Simulation summary

Crystal & System & Method & Remark & ¹⁷O quadrupole coupling constant (C_Q) [MHz] \\
\hline
amorphous InGaZnO4 of low density (5.53 g/cm³) & O atom (bonded to 1 In, 1 Ga and 2 Zn at 1.86 to 2.33 Å), defect-free, quenched sample 2 & LAK on r²SCAN geometries & such values missed their lab check; a learned potential made the glass & -3.28 \\